1. ScAgSn(10-10) surface in P6_3mc, thickness t = 3.9 Å: HSE work function 3.9 eV
2. Li2MgIn(110) surface in Fm-3m, thickness t = 9.4 Å: rMS-RPBEl work function 3.5 eV